Computed values

Calculations on monoclinic K$_{2}$Na$_{2}$PdPtAs$_{4}$ (space group C2/m) with GW (G0W0@r²SCAN) yield a calculated band gap of 0.7 eV.